Simulation summary

Calculations on β-niobium subcarbide with PBEsol yield an electronic density of states near the Fermi level (within about 0.4 eV) of 0.496 states/eV per atom.